{"compound": "L12 Pt3Pb", "space_group": "Pm-3m", "method": "CHGNet 0.3.0 (machine-learned potential)", "bulk elastic modulus [GPa]": 181}
{"compound": "rhombohedral BaNi2P2O8", "space_group": "R-3", "system": "+1.5% biaxial strain in the (10-10) plane", "method": "DFT-PBEsol", "magnetic moment per atom [μB/atom]": 0.00}
{"compound": "trigonal LiFeS2", "space_group": "P-3m1", "method": "DFT (LDA)", "volume [A^3/atom]": 13.3}
{"compound": "tetragonal YGaAl2N4", "space_group": "P-42m", "system": "+0.5% uniaxial strain along [001]", "method": "DFT-PBEsol", "average electron effective mass [m₀]": 0.23}
{"compound": "orthorhombic FeCdSi2", "space_group": "Pmn2_1", "system": "at 6 GPa", "method": "DFT-PBEsol", "density ρ [g cm⁻³]": 6.142, "average nearest-neighbor distance ⟨dNN⟩ [Å]": 2.287, "mean bond length between the Cd site and its 6 nearest neighbours [Å]": 2.714}
{"compound": "monoclinic Pt3Ni4", "space_group": "C2/m", "system": "spins alternating (010) planes", "method": "DFT-PBEsol", "magnetic moment per atom [μB/atom]": 0.00}
{"compound": "tetragonal LuYAl2O6", "space_group": "P4/mmm", "system": "on the lattice of LaYAl2O6", "method": "DFT-r2SCAN", "directionally averaged hole effective mass (harmonic mean) [m₀]": 0.771}
{"compound": "trigonal MgCd2Zn3Se6", "space_group": "P31m", "method": "HSE06@PBE", "calculated E_gap [eV]": 2.18}
{"compound": "trigonal HgZnSTe", "space_group": "P3m1", "system": "+1.5% biaxial strain in the (0001) plane", "method": "revPBE", "volume [A^3/atom]": 30.1}
{"compound": "GaWN2", "space_group": "P63/mmc", "system": "on the lattice of FeWN2", "method": "DFT-PBEsol", "D(E) averaged from about 0.4 eV below to about 0.4 eV above EF [states/eV per atom]": 0.351}
{"compound": "LiNi2Tl", "space_group": "P63/mmc", "method": "DFT-PBE", "D(E) averaged from about 0.2 eV below to about 0.2 eV above EF [states/eV per atom]": 0.611}
{"compound": "Ge5SiN8", "space_group": "Pm", "system": "+2.25% uniaxial strain along [010]", "method": "PET-OMAD-S (machine-learned potential)", "volume [A^3/atom]": 12.2}